formula  symmetry  case  theory  electron effective mass m* [mₑ]
RbCdCl2Br  P4/mmm, no. 123  ε_[001] = -1%, uniaxial  r2SCAN+D3(BJ)  0.25